Computed values

The (101) facet of Ni2B (dinickel boride) [No. 140] (no spin) was studied in r2SCAN, where its specific surface energy equals 2.51 J m-2.
Within r2SCAN, the (110) Co2ZrGe surface [No. 225] is found to have a specific surface energy of 1.99 J m-2.
Within r2SCAN, the (010) Zn2PtO4 surface [No. 8] is found to have a specific surface energy of 1.79 J m-2.
Within r2SCAN, the (0001) CdAl3PbAs5 surface [No. 160] is found to have a specific surface energy of 0.07 J m-2.